| crystal | space group | case | functional | remark | result | experiment |
|---|---|---|---|---|---|---|
| Cu1 Ni1 V2 (110) | P4/mmm | 7.0 Å slab | HSE06 | - | calculated band gap 0.00 eV | - |
| beta-mercury sulfide | - | Ga(Hg), 1 out of 27 | PET-OMat-S (machine-learned potential) | - | substitution energy -1.36 eV | - |
| Ag1 Co2 Cu1 (112̄0) | R3̄m | 6.5 Å slab | PBEsol | - | magnetic moment 0.86 μB per atom | - |
| pentaniobium trisilicide | P6₃/mcm | K(Nb) (8-fold site), 1 out of 20 | r2SCAN | - | lattice constant a 7.593 Å; lattice constant c 5.300 Å; mean distance from the doped site to its 8 nearest neighbours 2.770 Å; change in volume per atom 1.906 % | - |
| In2 Sb1 Ti5 | I4/mmm | neutral Sb(In), 32-atom cell, μ_i = μ_i(pure element) | r2SCAN+SOC | doubtful: it includes the strain energy of another functional's geometry | formation energy -0.17 eV | - |
| Co1 Pt1 (101) | I4₁/amd | 10.0 Å slab | HSE06 | - | calculated band gap 0.00 eV | bulk Co1 Pt1 (P4/mmm): band gap 0 eV (metallic, no gap) |
| Be2SeTe | I-42d | (110) surface, 7.6 Å film | PBEsol | - | electron affinity 3.63 eV | - |
| Mg2SnGeO6 | C2/m | - | PBEsol | - | volume 10.0 Å³ per atom | - |
| Cu2HgBr3I | P1 | Cl substituting for I, 1 in 5 | HSE06 | - | calculated widest gap near the Fermi level 1.738 eV; calculated gap between filled and empty levels 1.738 eV | - |
| N1 Nb1 Ta1 (001) | P2₁/m | 10.8 Å slab | vdW-DF3-opt1 | - | work function 3.91 eV | - |
| Al1 Ca1 Pt1 (101̄0) | P6̄2m | 17.8 Å slab | r2SCAN | - | work function 2.70 eV | - |
| Ba1 Ga2 Ge1 In1 | C2 | Sn(Ge), 1 out of 5 | r2SCAN | - | density of states within about 0.4 eV of the Fermi level 0.313 states/eV per atom | - |
| Mo5 Nb1 W2 | I4/mmm | - | AM05 | - | density of states within about 0.4 eV of the Fermi level 0.509 states/eV per atom | - |
| Co1 Ir1 (101̄0) | P3̄m1 | 6.9 Å slab | PBEsol | - | work function 5.25 eV | - |
| Ge7 Si1 | Cm | - | GFN1-xTB (tight binding) | - | calculated band gap 0.00 eV | - |
| Mg5 O8 Zn3 | P2/m | Ca(Mg) (site 2 of 3), 1 out of 10 | r2SCAN | doubtful | substitution energy 0.30 eV | - |
| Cu2 Ge1 Hg1 S1 Te3 (010) | Cm | 4.2 Å slab | SCAN+rVV10 | - | electron affinity 4.52 eV | - |
| NbMnRu2 | P4/mmm | neutral Nb-on-Mn antisite, 32-atom cell | r2SCAN | - | density of states within about 0.4 eV of the Fermi level 0.494 states/eV per atom; spin polarisation near the Fermi level 48.87 %; net spin moment of the cell 29.46 μB; largest spin moment on one atom 3.907 μB | - |
| Sc4AgZn | P4/mmm | - | mBEEF | doubtful: it includes the strain energy of another functional's geometry | formation energy -0.23 eV per atom | - |
| Mg1 O3 V1 | Cmcm | P(Mg), 1 out of 6 | r2SCAN | - | lattice constant a 5.262 Å; lattice constant b 10.00 Å; lattice constant c 5.258 Å; mean distance from the doped site to its 5 nearest neighbours 2.129 Å; change in volume per atom -0.465 % | - |
| As4 Ga4 In1 N1 (112̄0) | R3m | 5.9 Å slab | HSE06 | - | calculated band gap 1.26 eV | - |
| dimolybdenum carbide (112̄0) | R3̄m | 5.9 Å slab | r2SCAN | - | work function 3.98 eV | Mo2C (phase not stated): work function 4.74 eV |
| C1 Cr2 N3 Ti2 | R3̄m | neutral V(Cr), 32-atom cell, μ_i = μ_i(pure element) | r2SCAN | - | formation energy 2.31 eV | - |
| Ir1 Sr2 Zn1 | R3m | neutral V(Ir), 28-atom supercell | r2SCAN | - | density of states within about 0.4 eV of the Fermi level 0.576 states/eV per atom | - |
| As1 Bi3 Te3 | P2₁/m | - | PBEsol | - | volume 32.6 Å³ per atom | - |
| 211 MAX phase vanadium aluminum carbide | - | neutral vanadium on the aluminum site, 32-atom supercell | PBEsol | - | density of states within about 0.4 eV of the Fermi level 0.586 states/eV per atom | - |
| Nb1 Ta4 | I4/m | neutral V(Ta), 25-site supercell, μ_Nb at the Nb-rich limit | r2SCAN+SOC | doubtful: it includes the strain energy of another functional's geometry | formation energy 3.22 eV | - |
| BaMgCu2 | R-3m | (11-20) surface, 4.5 Å film | r2SCAN+SOC | - | surface energy 0.67 J/m² | - |
| cation-ordered rock-salt lithium orthoniobate | - | Y(Nb), 1 out of 4 | r2SCAN | - | net spin moment of the cell 2 μB; largest spin moment on one atom 0.490 μB | - |
| Ga2 Ge1 Rh2 (101̄0) | P3̄m1 | 7.2 Å slab | AM05 | doubtful: it includes the strain energy of another functional's geometry | surface energy 1.62 J/m² | - |
| Hf1 Se2 Te6 Ti1 Zr2 | P1 | - | optPBE-vdW | doubtful: it includes the strain energy of another functional's geometry | energy of mixing from HfZrSeTe3 and TiZrSeTe3 in the Cm structure 2.553 meV/atom | - |
| Cd1 Se7 Zn6 | R3m | neutral Oᵢ, 42-atom cell, μ_i = μ_i(pure element) | MACE-MPA-0 (machine-learned potential) | - | formation energy -0.11 eV | - |